Crystal; Space group; Functional; Bulk elastic modulus [GPa]; measured
tetragonal intermetallic RuAl7; P4/mmm; DFT-r2SCAN; 120; -
ScIn2AlN4; C2/m; DFT-PBEsol; 200; -
tetragonal cadmium mercury zinc telluride CdHgZn2Te4; P-42m; PET-OMAD-S (machine-learned potential); 43; -
CaCu2InS4; I-42m; DFT-PBEsol; 67; -
Nb4ZrS9Te; P3m1; HSE06+D3(BJ); 55; -
monoclinic At1 Ba1 H1 O1; C2/m; HSE03; 17; -
tetragonal intermetallic MgAu5Al; P4/mmm; PET-OMat-S (machine-learned potential); 108; -
Ta2Hf2Ru; I4/mmm; DFT-r2SCAN; 149; -
NiPdAu2Sn8; I4/mmm; DFT-PBEsol; 84; -
tetragonal AgInTe2 (silver indium telluride); I-42m; PET-MAD-S 1.6+D3(BJ) (machine-learned potential); 20; AgInTe2 (chalcopyrite, I-42d): bulk modulus 29.6 GPa
hexagonal Cr1 Ge1 N2; P6_3/mmc; DFT-PBEsol; 209; -
tetragonal potassium zinc antimonide KZnSb; P4/nmm; DFT (LDA); 31; -
Ti6SnPb; Amm2; DFT-PBEsol; 122; -
monoclinic silver mercury aluminum telluride AgHgAlTe3; Cm; PET-OMat-S+D3(BJ) (machine-learned potential); 45; -
hexagonal barium calcium oxide BaCa3O4; P6_3/mmc; rigid-ion Morse (force field); 85; -
trigonal thallium calcium rhodium iodide TlCaRhI6; P312; PET-MAD-S 1.6 (machine-learned potential); 13; -